Simulation summary

The V_Si–N_C complex in 4H-silicon carbide (4H polytype, charge -2, spin 1/2, on the hexagonal site of C and the quasi-cubic site of Si, about C1 symmetry, nucleus: C with 4 Si at 1.88 to 1.90 Å, 2.92 Å from the atom with the most spin) was studied in DD-PBE0 on HSE06 geometries, where its carbon-13 contact hyperfine coupling equals 17.2 MHz, its dipolar ¹³C hyperfine coupling constant T (A∥ = a_iso + 2T) equals 4.06 MHz and its Voronoi spin population of the atom equals 0.038 electrons.